DFT results

GGA-PBEsol run on Cu6Zn (No. 166), (0001) plane strained biaxially by +3%, remaining dimensions unchanged finished: average distance from each atom to its closest neighbor = 2.551 Å, shortest Zn nearest-neighbour distance = 2.615 Å, d_max from Zn to its first coordination shell = 2.629 Å
GGA-PBE run on TaWN2 (No. 44), strained +6.75% in shear between [100] and [001] finished: average distance from each atom to its closest neighbor = 2.190 Å, shortest W nearest-neighbour distance = 2.193 Å, d_max from W to its first coordination shell = 2.268 Å
GGA-PBEsol run on LaCoPtSi2 (No. 119), keeping the LaCoCuSi2 lattice finished: average distance from each atom to its closest neighbor = 2.524 Å, average distance from the Pt site to its 4 nearest neighbors = 2.373 Å
GGA-PBE run on CdGa2O4 (Fd-3m), on the lattice of CdIn2O4 finished: average distance from each atom to its closest neighbor = 2.189 Å, average distance from the Ga site to its 6 nearest neighbors = 2.164 Å
r²SCAN run on Ti3IrSi4 (No. 6), uniaxial ε_[100] = -2.25%, ε⊥ = 0 finished: average distance from each atom to its closest neighbor = 2.446 Å, shortest Si nearest-neighbour distance = 2.394 Å, d_max from Si to its first coordination shell = 2.694 Å
GGA-PBEsol run on Hf3Zr2C5 (No. 166), strained +5.4% in shear between [0001] and [1-100] finished: average distance from each atom to its closest neighbor = 2.255 Å, shortest Hf nearest-neighbour distance = 2.249 Å, d_max from Hf to its first coordination shell = 2.339 Å
GGA-PBEsol run on V4GaAlB4 (No. 65), keeping the Mn4GaAlB4 lattice finished: average distance from each atom to its closest neighbor = 1.995 Å, average distance from the V site to its 6 nearest neighbors = 2.139 Å
GGA-PBEsol run on TaNbCo6 (No. 123), (001) plane strained biaxially by +1.6%, remaining dimensions unchanged finished: average distance from each atom to its closest neighbor = 2.560 Å, shortest Nb nearest-neighbour distance = 2.559 Å, d_max from Nb to its first coordination shell = 2.582 Å